Formula & Space group & Case & Functional & Result & observed \\
\hline
GaIn7GeSe7 & P3m1, #156 & - & r²SCAN+rVV10 & volume 28.4 Å³/atom & - \\
hcp Pd & P63/mmc, #194 & - & GFN1-xTB (tight binding) & lowest optical phonon at the zone centre (negative if imaginary) 59.28 cm⁻¹ & - \\
MnPdCuGe & I41/amd & - & DFT (PBE) & lattice constant a 3.691 Å; lattice constant c 33.82 Å & - \\
PbZn4SeTe4 & R3m & - & r2SCAN meta-GGA & electron effective mass 0.72 m_e & - \\
ZnKCsSe2 & P-4m2, #115 & - & DFT (PBEsol) & bulk modulus 28 GPa & - \\
ordered Sc0.5In0.5N & R-3m, #166 & - & PET-OMat-S (machine-learned potential) & elastic constant C44 74.32 GPa & - \\
cubic BaTiO3 & Pm-3m & -3.6% uniaxial strain along [111], other dimensions held & HSE03 & calculated band gap 2.82 eV & unstrained BaTiO3 (Pm-3m): band gap = 3.41 eV (thermal gap from high-temperature equilibrium conductivity (above 600 C), conductivity minimum vs PO2) \\
Al8Cu3Ni2Co3 & Pmm2, #25 & external pressure of 20 GPa & EAM (force field) & volume 11.8 Å³/atom & - \\